DFT results

Calculations on MgZrO3 (space group No. 148) (ion: H, by: interstitial, directions: 1) with a learned potential (on structures that it relaxed and DFT didn't) yield an E_m (H_i, lowest-barrier path, MLIP) of 0.628 eV.

With a learned potential (on structures that it relaxed and DFT didn't), we obtain for CuGeAsTe (space group R3m) (ion: H, by: interstitial, directions: 1) an E_m (H_i, lowest-barrier path, MLIP) of 0.47 eV.

Calculations on ZrNi2Si2 (space group No. 139) (ion: H, by: interstitial, directions: 1) with a learned potential (on structures that it relaxed and DFT didn't) yield an E_m (H_i, lowest-barrier path, MLIP) of 0.41 eV.

Calculations on Ga4V2O9 (space group P-3c1) (ion: H, by: interstitial, directions: 1) with a learned potential (on structures that it relaxed and DFT didn't) yield an E_m (H_i, lowest-barrier path, MLIP) of 0.774 eV.

Calculations on Mg3FeO4 (space group No. 221) (ion: H, by: interstitial, directions: 1) with a learned potential (on structures that it relaxed and DFT didn't) yield an E_m (H_i, lowest-barrier path, MLIP) of 0.452 eV.

Calculations on spinel Fe2GeO4 (ion: H, by: interstitial, directions: 1) with a learned potential (on structures that it relaxed and DFT didn't) yield an E_m (H_i, lowest-barrier path, MLIP) of 0.141 eV.

With a learned potential (on structures that it relaxed and DFT didn't), we obtain for ilmenite ZnSnO3 (ion: H, by: interstitial, directions: 1) an E_m (H_i, lowest-barrier path, MLIP) of 0.67 eV.

Calculations on SrLaMnNbO6 (space group No. 7) (ion: H, by: interstitial, directions: 1) with a learned potential (on structures that it relaxed and DFT didn't) yield an E_m (H_i, lowest-barrier path, MLIP) of 0.633 eV.